DFT results

Crystal & Symmetry & Method & Result & expt. \\
\hline
BaGe2P2 & P42mc & r2SCAN & density ρ 4.57 g/cc; decomposition energy (negative if stable) -21 meV atom⁻¹; cohesive energy E$_c$ 3.94 eV per atom & density 4.6 g/cm³ (single crystal, measured density) \\
HfNi$_2$Rh & P4/mmm & r2SCAN & density ρ 12.26 g/cc; decomposition energy (negative if stable) -8 meV atom⁻¹; cohesive energy E$_c$ 5.89 eV per atom; density of states at the Fermi level 0.57 per eV per atom & - \\
double perovskite Sr$_2$CaReO$_6$ & - & r2SCAN & density ρ 6.01 g/cc; decomposition energy (negative if stable) -19 meV atom⁻¹; cohesive energy E$_c$ 5.78 eV per atom; density of states at the Fermi level 0.12 per eV per atom & - \\
LuNiP & P6$_3$/mmc & r2SCAN & density ρ 9.23 g/cc; decomposition energy (negative if stable) -71 meV atom⁻¹; cohesive energy E$_c$ 5.41 eV per atom; density of states at the Fermi level 0.38 per eV per atom & - \\
SnSb2Te3 & P-3m1 & r2SCAN+rVV10 & density ρ 6.47 g/cc; decomposition energy (negative if stable) 23 meV atom⁻¹; cohesive energy E$_c$ 2.91 eV per atom; density of states at the Fermi level 0.50 per eV per atom & - \\
La$_4$Ir$_2$Cl & R$\bar{3}$m & r2SCAN+D4 & density ρ 7.46 g/cc; decomposition energy (negative if stable) 23 meV atom⁻¹; density of states at the Fermi level 0.60 per eV per atom & - \\
NbVMo$_2$B$_4$ & Amm2 & r2SCAN & density ρ 7.67 g/cc; decomposition energy (negative if stable) 17 meV atom⁻¹; cohesive energy E$_c$ 6.59 eV per atom; density of states at the Fermi level 0.44 per eV per atom & - \\
AgIn$_5$Se$_8$ & P$\bar{4}$2m & r2SCAN+rVV10 & density ρ 5.50 g/cc; decomposition energy (negative if stable) 5 meV atom⁻¹; cohesive energy E$_c$ 3.33 eV per atom & - \\
UIrGa5 & P4/mmm & PBEsol & density ρ 10.52 g/cc; decomposition energy (negative if stable) -98 meV atom⁻¹; density of states at the Fermi level 0.35 per eV per atom & - \\
Cu$_2$TiTe$_3$ & C2/m & r2SCAN & density ρ 6.51 g/cc; decomposition energy (negative if stable) -20 meV atom⁻¹; cohesive energy E$_c$ 3.70 eV per atom & - \\
ZnCo$_2$S$_4$ & Fd$\bar{3}$m & r2SCAN & density ρ 4.70 g/cc; decomposition energy (negative if stable) 6 meV atom⁻¹; cohesive energy E$_c$ 3.87 eV per atom & - \\
RbC$_3$O$_3$ (dirubidium rhodizonate) & C2/m & r2SCAN+rVV10 & density ρ 3.02 g/cc; decomposition energy (negative if stable) 263 meV atom⁻¹; cohesive energy E$_c$ 5.68 eV per atom & - \\
Nd$_2$Co$_2$Ga & Immm & r2SCAN & density ρ 7.79 g/cc; decomposition energy (negative if stable) 85 meV atom⁻¹; density of states at the Fermi level 0.51 per eV per atom & - \\
Ca$_{16}$Sn$_{15}$AsO$_{48}$ & P$\bar{1}$ & r2SCANh & density ρ 5.55 g/cc; decomposition energy (negative if stable) 30 meV atom⁻¹ & - \\
wolframite nickel tungsten oxide & - & r2SCAN & density ρ 8.00 g/cc; decomposition energy (negative if stable) -60 meV atom⁻¹ & - \\
NaCaMgAlSi$_4$O$_{12}$ & C2 & r2SCAN+rVV10 & density ρ 3.34 g/cc; decomposition energy (negative if stable) 2 meV atom⁻¹; cohesive energy E$_c$ 6.27 eV per atom & - \\
InGa$_7$(BF$_4$)$_8$ & I$\bar{4}$2m & r2SCAN & density ρ 2.87 g/cc; decomposition energy (negative if stable) 30 meV atom⁻¹; cohesive energy E$_c$ 4.67 eV per atom & - \\
Sc$_3$IrAl$_3$Si$_2$ & P$\bar{6}$2m & r2SCAN & density ρ 5.03 g/cc; decomposition energy (negative if stable) -49 meV atom⁻¹; cohesive energy E$_c$ 5.30 eV per atom; density of states at the Fermi level 0.28 per eV per atom & - \\
Lu$_2$Ni$_{21}$B$_6$ & Fm$\bar{3}$m & r2SCAN & density ρ 9.35 g/cc; decomposition energy (negative if stable) -7 meV atom⁻¹; cohesive energy E$_c$ 5.29 eV per atom; density of states at the Fermi level 0.51 per eV per atom & - \\
Ca6Sn2O & Fm-3m & r2SCAN & density ρ 3.45 g/cc; decomposition energy (negative if stable) 30 meV atom⁻¹; cohesive energy E$_c$ 3.66 eV per atom & - \\
CdGa2SnN4 & I-42m & r2SCAN & density ρ 6.65 g/cc; decomposition energy (negative if stable) 131 meV atom⁻¹; cohesive energy E$_c$ 3.85 eV per atom & - \\
Au$_8$Zn$_2$Sb & C2/m & r2SCAN & density ρ 15.42 g/cc; decomposition energy (negative if stable) 51 meV atom⁻¹; cohesive energy E$_c$ 3.02 eV per atom; density of states at the Fermi level 0.27 per eV per atom & - \\
Ba$_{15}$Cu$_8$MnO$_{24}$ & P1 & r2SCAN+U & density ρ 6.16 g/cc; decomposition energy (negative if stable) 64 meV atom⁻¹ & - \\
hexagonal BaTiO3 & P63/mmc & r2SCAN+rVV10 & density ρ 5.92 g/cc; decomposition energy (negative if stable) 9 meV atom⁻¹; cohesive energy E$_c$ 6.60 eV per atom & density 5.8 g/cm³ (hexagonal) \\